When an O atom (in C5H8O2; bonded to C, and to Si of the surface) of reacted acetylacetone (enol) (turned into C6H11O2 (with CH3 from the slab, on Si)) on amorphous SiO₂ surface with Si-CH₃ species at an areal density of 4.1 nm⁻² (surface coverage 0.69 nm⁻²) is calculated with HSE06 ΔSCF on r2SCAN+rVV10 geometries (remark: its lab check passed, but had no case like this; one small patch, and a learned potential made the glass; other products may be lower), the O 1s binding energy (referenced to the vacuum level of the adsorbate-free surface, calibrated to one measured line) is 537.54 eV and the O 1s BE shift from the substrate signal is 0.26 eV.